Computed values

thermal ALD of Ir on Ir(111) from IrCp(CO)2, then CH3CH2I, then H2, doses: 10 Pa for 2 s then 100 Pa for 10 s then 100 Pa for 10 s, with 5 s purges by a mean-field microkinetic model on rev-vdW-DF2 (worse than guessing on published processes) (remark: this model missed its lab check; the precursor already loosens a ligand as it lands; the model has no sink for the precursor's carbon, so any that stays limits growth; no growth of Ir, with solid C favoured; that may be false, as this functional puts deposition too far uphill; not yet steady) -> net growth per cycle (GPC) of Ir at 100 °C 0.016 atoms/nm²